First-principles data

According to LDA, a free-standing 2D crystal of Cu$_{2}$Te (Cmcm) (1 ML) (remark: doubtful: it includes the strain energy of another functional's geometry) has an E$_{f}$ of 0.19 eV/atom. At the r2SCAN level, the neutral point defect $\mathrm{V_{Ga}}$ (site 1 of 6) in InGa$_{6}$P$_{2}$As$_{5}$ (Cm) (supercell size: 28 atoms) shows a theoretical widest band gap in the vicinity of the Fermi level of 0.884 eV and a theoretical energy separation between the highest filled and lowest empty states of 0.000 eV. According to PBEsol, a (0001)-oriented BiF$_{3}$ surface (P-3c1) (film thickness 3.6 Å) has a theoretical energy band gap of 3.51 eV. According to PBEsol, the neutral point defect $\mathrm{V_{In}}$ (site 3 of 3) in Y$_{3}$In$_{3}$Ga$_{2}$N$_{8}$ (Pm) (supercell size: 32 atoms) (remark: doubtful) has a cell spin magnetic moment of 1 Bohr magnetons and a maximum site-projected spin moment of 0.588 Bohr magnetons. According to BLYP, a neutral Sc vacancy (11-fold site) in Sc5Sn2Sb (I4/mcm) (32-atom cell) (remark: doubtful: the average over energy may be far from the value at the Fermi level itself, and can even change the other way) has an average DOS within approximately ±0.4 eV of the Fermi level of 1.149 states/eV per atom. According to HSE06, Cs$_{2}$LiAgBrCl$_{3}$ (Pmm2) has a strong-absorption edge at α = 10 × 10⁴ cm⁻¹ of 5.524 eV, an optical reflectance for 589 nm light of 6.563 %, a n(589 nm) of 1.689, an optical extinction coefficient at a wavelength of 589 nm of 0.000, a n(193 nm) of 1.943 and an optical extinction coefficient at a wavelength of 193 nm of 0.164. At the r2SCAN level, a (100)-oriented YNbN$_{2}$ surface (Pnma) (film thickness 14.0 Å) shows a surface energy γ of 2.65 J m⁻². According to LDA, the neutral point defect $\mathrm{Ga_{Y}}$ in YScGa (P4/nmm) (vs. pure elements, 24 atoms/cell) (remark: doubtful: it includes the strain energy of another functional's geometry) has a defect formation energy of 1.19 eV.